Calculated properties

crystal & symmetry & theory & result \\
\hline
Mg1 Mn4 Nb4 O24 Ta4 & P1 & r2SCAN+U & electron m* at 19° relative to [1$\bar{1}$0] 3.0 m_0; effective electron mass at 22° to the a* axis 3.1 m_0 \\
C$_{16}$H$_{10}$F$_{10}$KNO & P$\bar{1}$ & r2SCAN+rVV10 & electron m* at 21° relative to [1$\bar{1}$$\bar{1}$] 0.74 m_0; electron m* at 19° relative to [111] 0.88 m_0; electron m* at 4° relative to [01$\bar{1}$] 1.2 m_0 \\
Au2 Cl2 S1 & P$\bar{1}$ & r2SCAN+rVV10 & electron m* at 18° relative to [1$\bar{1}$1] 0.32 m_0; electron m* at 2° relative to [1$\bar{1}$$\bar{1}$] 1.1 m_0; electron m* at 31° relative to [110] 1.5 m_0 \\
Ca2 Cs3 F9 Pb1 & P$\bar{3}$m1 & r2SCAN meta-GGA & ab-plane effective electron mass 1.3 m_0; m$_{e}$*[001] 0.95 m_0 \\